DFT results

According to DFT-r2SCAN, a rhenium atom occupying a silicon lattice site (Re_Si) in orthorhombic Si2ON2 in Cmc21 has a Q_Bader(Re), q = +2 of 2.41 e, a Q_Bader(Re), q = +1 of 2.19 e, a Q_Bader(Re), q = 0 of 1.85 e, a Q_Bader(Re), q = -2 of 1.47 e, a Q_Bader(Re), q = -3 of 0.95 e and a Q_Bader(Re), q = -4 of 0.72 e. According to r²SCAN+rVV10, Re on Zn's site in ZnTe in F-43m has a Q_Bader(Re), q = +1 of 0.38 e and a Q_Bader(Re), q = 0 of 0.26 e.